a-InGaZnO4 model prepared by cooling at 270 K/ps, O atom (bonded to 1 In, 2 Ga and 1 Zn; to 1 In, 1 Ga and 1 Zn without the defect; 2.36 Å from the defect) at an O vacancy holding two H (charge +2; as one H on metal and a hydroxyl; the missing O was bonded to 2 In, 1 Ga and 1 Zn; nearest metals Ga at 1.7 Å, Zn at 2.2 Å, In at 2.3 Å, In at 2.3 Å and In at 3.7 Å) by r²SCAN (remark: such values missed their lab check; a learned potential made the glass; the sign means little, as η is near 1) => NQCC C_Q for ¹⁷O 1.31 MHz, η (EFG) 0.99